We ran r²SCAN on r²SCAN+rVV10 geometries on a Zr atom (in C6H17N3Zr; bonded to 3 N and C, and to 2 O of the surface) of the adsorbed product of the step O-Zr(NMe2)3* + O → O-Zr(NMe2)2(NMeCH2)* + OH (earlier: Zr(NMe2)4 binds at O-H and loses NMe2 as HNMe2) on OH-terminated α-cristobalite SiO₂(101) bearing 4.9 single Si–OH groups per square nanometer (adsorbed at a surface density of 0.61 × 10¹⁴ per cm²) (remark: the product may have lower forms) and found that its initial-state Bader charge of Zr (no core hole) is 2.41 e, its Bader charge of Zr with the core hole (hole charge included) is 2.31 e, its local spin moment ms(Zr) in the ground state is 0.08 μB, its Zr local magnetic moment (spin part, with core hole) is 0.23 μB and its Bader electron gain ΔN of the adsorbate in response to core ionization (overestimates the transferred charge) is 0.21.
We ran r²SCAN on r²SCAN+rVV10 geometries on a surface Zr atom (bonded to 6 O; 1.9 Å below the adsorbate-free surface's top heavy atom) beside reacted Ta(NMe2)5 (turned into C10H31N5Ta (with H from the slab, on O)) on hydroxylated monoclinic ZrO₂ (1̄11) facet with 4.5 μ-OH groups per nm² (adsorbed at a surface density of 0.75 × 10¹⁴ per cm²) (remark: other products may be lower) and found that its initial-state Bader charge of Zr (no core hole) is 2.61 e and its Bader charge of Zr with the core hole (hole charge included) is 2.65 e.
When Zr diffusion by exchange with a vacancy in Al₃Ni₂ (P3̄m1) (on the Al sublattice, in a pair with one Al vacancy) is calculated with DFT (r2SCAN) (remark: in the lowest pair an atom of Ni has filled the Al vacancy and left its own site empty), the Q_Bader(Zr), lowest-energy state is 1.48 e, the Zr magnetic moment in the lowest-energy configuration is 0 μB, the ground-state relaxation volume is -1.9 Å^3, the shortest Zr-Ni distance in the lowest-energy state is 2.44 Å and the shortest Zr-Al distance in the lowest-energy state is 2.93 Å.
We ran DFT (r2SCAN) on C on O's site next to Zr on Al's site in alpha-Al2O3 (R-3c) (charge -1, atom: Zr with 1 C at 1.96 Å and 5 O at 2.00 to 2.23 Å, part of the defect) and found that its ground-state partial charge on zirconium from Bader analysis is 2.33 e.
When a Zr atom (bonded to 4 Cl, and to F of the surface) of intact adsorbed ZrCl4 on (0001)-oriented β-Si₃N₄ with 6.0 F per nm² and 6.0 NH per nm² (adsorbed at a surface density of 0.67 × 10¹⁴ per cm²) is calculated with r²SCAN on r²SCAN+rVV10 geometries (remark: less sure, as electrons probably drifted into a level that the hole pulls down), the Bader charge of Zr with the core hole (hole charge included) is 2.30 e and the Bader electron gain ΔN of the adsorbate in response to core ionization (overestimates the transferred charge) is 0.10.
We ran r²SCAN on r²SCAN+rVV10 geometries on a Zr atom (in Cl3Zr; bonded to 3 Cl, and to 2 Si of the surface) of reacted ZrCl4 (split into Cl3Zr (on Si) and Cl (on Si)) on clean Si(111) 2×2, adatom/rest-atom reconstructed (adsorbed at a surface density of 0.65 × 10¹⁴ per cm²) (remark: the real surface's full reconstruction is left out; other products may be lower) and found that its initial-state Bader charge of Zr (no core hole) is 2.08 e.
We ran DFT (r2SCAN) on a Zr atom occupying a Mo lattice site (Zr_Mo) in dimolybdenum carbide (Pbcn) and found that its Bader charge on Zr is 1.61 e, its magnetic moment on the Zr atom is 0 μB, its defect relaxation volume is 5.2 Å^3 and its shortest Zr-C interatomic distance is 2.20 Å.
When a Zr atom (bonded to 6 O at 2.07 to 2.25 Å and 1 F at 2.13 Å; bonded to the added F; 2.8 Å into the orthorhombic Hf0.5Zr0.5O2 from the electrode's outer plane that the polarization points towards) at F on O's site (2.4 Å into the orthorhombic Hf0.5Zr0.5O2 from the electrode's outer plane that the polarization points towards) in a stack of W(001)/o-Hf₀.₅Zr₀.₅O₂/W(001) heterostructure with excess O at an areal density of 6.0 nm⁻² is calculated with DFT (r2SCAN) (remark: one small model of the interface; the stack has a lower, rebuilt form), the ground-state atoms-in-molecules (AIM) charge on Zr is 2.58 e and the electron gain Δn at the core-hole site (bands within ~1 eV of EF) is 0.81.